Simulation summary

Task: estimate the LAK on r2SCAN geometries result for a Ga atom (bonded to 4 O; 3.55 Å from the defect) at an O vacancy (charge +2; the missing O was bonded to 3 Ga; nearest metals Ga at 2.1 Å, Ga at 2.4 Å, Ga at 3.0 Å, Ga at 3.1 Å and Ga at 3.6 Å) in indium gallium oxide (amorphous, 1 In per 5 Ga) (remark: such values missed their lab check; a learned potential made the glass; includes a lasting rearrangement of the glass).
Answer: ⁷¹Ga quadrupole coupling constant (C_Q) 28.2 MHz